CdSbO2I in No. 11 / AM05+U / orientationally averaged effective hole mass (harmonic average) 0.830 mₑ
Ba2ZnO2ClBr in No. 107 / HISS / calculated bandgap 3.70 eV
Li4Ag3AuS4 in C2/m / GGA-PBEsol (remark: doubtful) / CBM effective mass 0.42 mₑ
ordered In0.5Al0.5BP2 in No. 6 / HSE / volume per atom 17.0 A^3/atom
Nb6TeSe in Pm-3 / PET-OMAD-S (machine-learned potential) / formation energy -0.21 eV atom⁻¹
Pd3WS3Se2 in No. 8 / OFR2 / volume per atom 18.7 A^3/atom
MgPb3SnS5 in R3m, -1.2% uniaxial strain along [0001] / PET-OMAD-S (machine-learned potential) / wavenumber of the lowest-lying optical phonon at the Brillouin zone centre (negative if imaginary) 34.54 cm-1
BaSr2Al4O9 in No. 166 / r²SCAN / CBM effective mass 0.59 mₑ